Simulation summary

r2SCAN meta-GGA run on Cu3MoO6 (P1) finished: largest atomic magnetic moment = 0.61 μ_B, μ_0M_s = 0.00 T, ferromagnetic stabilization energy relative to the lowest competing magnetic order = -22 meV per magnetic atom
r2SCAN meta-GGA run on Co5NiPt2 (Amm2) finished: largest atomic magnetic moment = 2.11 μ_B, μ_0M_s = 1.38 T, modulus of the electron spin polarization P(EF) = 58 %, ferromagnetic stabilization energy relative to the lowest competing magnetic order = 102 meV per magnetic atom
r²SCAN+U run on NaSrFe2O6 (P4/mmm) finished: largest atomic magnetic moment = 3.27 μ_B, μ_0M_s = 0.87 T, modulus of the electron spin polarization P(EF) = 38 %, ferromagnetic stabilization energy relative to the lowest competing magnetic order = 57 meV per magnetic atom
r2SCAN meta-GGA run on LaEuSi4 (I-4m2) finished: largest atomic magnetic moment = 6.75 μ_B, μ_0M_s = 0.63 T, modulus of the electron spin polarization P(EF) = 12 %, ferromagnetic stabilization energy relative to the lowest competing magnetic order = 1.9 meV per magnetic atom
r2SCAN meta-GGA run on CsCaCo4P4 (P4/mmm) (remark: the magnetic order is undecided) finished: largest atomic magnetic moment = 0.46 μ_B, μ_0M_s = 0.11 T, modulus of the electron spin polarization P(EF) = 20 %, ferromagnetic stabilization energy relative to the lowest competing magnetic order = 0.0 meV per magnetic atom
r2SCAN meta-GGA run on Fe2TaSi (Fm-3m) finished: largest atomic magnetic moment = 1.34 μ_B, μ_0M_s = 0.00 T, modulus of the electron spin polarization P(EF) = 0.0 %, ferromagnetic stabilization energy relative to the lowest competing magnetic order = -92.7 meV per magnetic atom
r²SCAN+U run on CaLa2VO6 (P21/c) finished: largest atomic magnetic moment = 0.79 μ_B, μ_0M_s = 0.09 T, ferromagnetic stabilization energy relative to the lowest competing magnetic order = 1 meV per magnetic atom
r2SCAN meta-GGA run on Cu2UO2(PO4)2 (C2/m) finished: largest atomic magnetic moment = 0.71 μ_B, μ_0M_s = 0.00 T, ferromagnetic stabilization energy relative to the lowest competing magnetic order = -13 meV per magnetic atom